NH2/H-terminated AlN(10-10) (one NH2 on each surface Al, one H on each surface N), band of the antisymmetric Al-N stretch of NH bonded to three Al (mixed with the skeletal bend at NH bonded to three Al; one mode per cell) at the reacting site after the step N-H* + HfCl4 → N-HfCl3* + HCl, 0.9 nm² supercell by PBEsol (remark: the product may have lower forms; less sure, as it couples to atoms that were held) -> harmonic wavenumber 682 cm-1
Co in #194, freestanding 1.39 nm (0001) film, thickness of 7 atomic planes by PBEsol (remark: not checked against measurements) -> excess energy over the bulk crystal (0 K) 0.235 eV/atom, excess energy per nominal surface area (0 K) 2.53 J/m²